AlCs2H3F2 [Amm2]; rSCAN (remark: doubtful: it includes the strain energy of another functional's geometry); mixing enthalpy with respect to P4/mmm Cs2AlF5 and P4/mmm Cs2AlH5: 20.39 meV per atom